First-principles data

[DFT (r2SCAN)] monoclinic Co2V2O7 (cobalt(II) pyrovanadate) in P21/c: overpotential of oxygen evolution = 0.34 V, free energy of the step from OH to O = 1.57 eV, free energy of adsorbed OH = 1.47 eV, distance from 1.6 eV of the free energy of the step from OH to O = 0.03 eV
[r²SCAN+U] orthorhombic Mn2 Ni5 O8 in Immm: net magnetic moment = 0.40 μB per atom
[DFT (r2SCAN)] rhombohedral Ca1 O6 Sr3 Zr1 in R-3c: volume = 15.3 Å³ per atom
[r²SCAN+rVV10] tetragonal Cl4 Li2 Mg1 in P4122: shear modulus = 15 GPa, Young's modulus = 39 GPa